r2SCAN+rVV10 predicts that monoclinic C16H13N3O [Pc, no. 7] has a VB1–VB2 splitting of 0.00 eV.
r2SCAN predicts that monoclinic intermetallic V8Cr2Co [C2/m, no. 12] has a reflectivity at 450 nm of 55 %, a reflectivity at 550 nm of 59 %, a reflectivity at 633 nm of 62 % and a reflectivity at 650 nm of 63 %.
r2SCAN predicts that orthorhombic Ag2BaO4Si [I222, no. 23] has an electric field gradient V_zz at Si of -0.142 ×10²¹ V/m², an asymmetry parameter of the electric field gradient at Si of 0.26, an electric field gradient V_zz at O of -4.76 ×10²¹ V/m², an asymmetry parameter of the electric field gradient at O of 0.42, a magnitude of C_Q(O) of 2.95 MHz and a position of the highest-frequency peak in the oxygen NQR spectrum of 0.856 MHz.
r2SCAN predicts that orthorhombic intermetallic Ba2CuGa5 [Cmcm, no. 63] has an electric field gradient V_zz at Cu of 8.26 ×10²¹ V/m², an asymmetry parameter of the electric field gradient at Cu of 0.58, a magnitude of C_Q(Cu) of 44.0 MHz and a position of the highest-frequency peak in the copper NQR spectrum of 23.2 MHz.
r2SCAN predicts that tetragonal intermetallic Nb2Pd [P4/nmm, no. 129] has a partial DOS of Nb 4d states at E_F per eV and Nb atom of 0.81 and a partial DOS of Pd 4d states at E_F per eV and Pd atom of 0.24.
r2SCAN+rVV10 predicts that the 121Sb Mössbauer effect in monoclinic CaF8Sb2 [C2/m, no. 12] has a Sb Mössbauer isomer shift with respect to InSb of -6.86 mm/s, a Sb quadrupole coupling constant of 14.25 mm/s, an electric field gradient V_zz at Sb of -32.5 ×10²¹ V/m² and an asymmetry parameter of the electric field gradient at Sb of 0.25.
r2SCAN gives trigonal lanthanum rhodium iridium oxide LaRhIrO6 [P-31c, no. 163] a La 5d PDOS per atom integrated over occupied states of 1.0, a DOS-weighted average of E − E_VBM over occupied La 5d states of -4.14 eV, a La 4f PDOS per atom integrated over occupied states of 0.2, a DOS-weighted average of E − E_VBM over occupied La 4f states of -2.80 eV, a Rh 4d PDOS per atom integrated over occupied states of 7.0 and a DOS-weighted average of E − E_VBM over occupied Rh 4d states of -2.84 eV.
r2SCAN gives tetragonal intermetallic Pd8In2Bi [P4/mmm, no. 123] an unscreened plasma frequency of 4.18 eV, a Fermi-surface rms average of v_F of 6.84 ×10⁵ m/s, a product of electrical resistivity ρ and carrier mean free path λ of 21.2 ×10⁻¹⁶ Ω m², a lowest plasma frequency ω_p of 4.17 eV, a ħω_p (max) of 4.18 eV and a figure of merit ρλ along the optimal transport axis of 20.6 ×10⁻¹⁶ Ω m².